{"compound": "Ni4Zn3Ge", "space_group": "Im-3m", "method": "DFT-r2SCAN", "width of the hyperbolic range of photon energy [eV]": 0.00, "chroma C*": 16, "lightness L*": 78, "redness a*": -5, "yellowness b*": 15, "least plasma energy over polarisations [eV]": 5.53}
{"compound": "Mg6AuGa2", "space_group": "P-6", "method": "DFT-r2SCAN", "width of the hyperbolic range of photon energy [eV]": 0.00, "chroma C*": 1, "lightness L*": 90, "redness a*": 1, "yellowness b*": -1, "least plasma energy over polarisations [eV]": 4.66}
{"compound": "YNiSi3", "space_group": "Cmmm", "method": "DFT-r2SCAN", "width of the hyperbolic range of photon energy [eV]": 0.00, "chroma C*": 0.00, "lightness L*": 77, "redness a*": 0.00, "yellowness b*": 0.00, "least plasma energy over polarisations [eV]": 2.59}
{"compound": "Li2PbSn2", "space_group": "Cmmm", "method": "DFT-r2SCAN", "width of the hyperbolic range of photon energy [eV]": 0.00, "chroma C*": 2, "lightness L*": 92, "redness a*": -1, "yellowness b*": -1, "least plasma energy over polarisations [eV]": 5.34}
{"compound": "Y2PdIn", "space_group": "Fm-3m", "method": "DFT-r2SCAN", "width of the hyperbolic range of photon energy [eV]": 0.00, "chroma C*": 7, "lightness L*": 68, "redness a*": 2, "yellowness b*": 7, "least plasma energy over polarisations [eV]": 4.65}
{"compound": "SrSnP", "space_group": "P4/nmm", "method": "DFT-r2SCAN", "width of the hyperbolic range of photon energy [eV]": 0.59, "chroma C*": 12, "lightness L*": 70, "redness a*": -3, "yellowness b*": 12, "least plasma energy over polarisations [eV]": 1.79}
{"compound": "ZrBi", "space_group": "Pm-3m", "method": "r²SCAN+rVV10", "width of the hyperbolic range of photon energy [eV]": 0.00, "chroma C*": 4, "lightness L*": 78, "redness a*": 4, "yellowness b*": 0.00, "least plasma energy over polarisations [eV]": 5.44}
{"compound": "BaCd3Ge2", "space_group": "P6/mmm", "method": "DFT-r2SCAN", "width of the hyperbolic range of photon energy [eV]": 0.00, "chroma C*": 1, "lightness L*": 82, "redness a*": 1, "yellowness b*": -1, "least plasma energy over polarisations [eV]": 4.57}
{"compound": "BaNiSn2", "space_group": "Cmcm", "method": "DFT-r2SCAN", "width of the hyperbolic range of photon energy [eV]": 0.00, "chroma C*": 1, "lightness L*": 71, "redness a*": 1, "yellowness b*": -1, "least plasma energy over polarisations [eV]": 3.04}
{"compound": "Hf2S", "space_group": "P63/mmc", "method": "DFT-r2SCAN", "width of the hyperbolic range of photon energy [eV]": 0.00, "chroma C*": 6, "lightness L*": 73, "redness a*": 3, "yellowness b*": 5, "least plasma energy over polarisations [eV]": 2.45}
{"compound": "BaSr3Pt2", "space_group": "P-3m1", "method": "DFT-r2SCAN", "width of the hyperbolic range of photon energy [eV]": 0.00, "chroma C*": 25, "lightness L*": 69, "redness a*": 8, "yellowness b*": 24, "least plasma energy over polarisations [eV]": 2.22}
{"compound": "Zr3Al2C4", "space_group": "R-3m", "method": "r²SCAN+rVV10", "width of the hyperbolic range of photon energy [eV]": 0.62, "chroma C*": 11, "lightness L*": 65, "redness a*": 6, "yellowness b*": 10, "least plasma energy over polarisations [eV]": 1.91}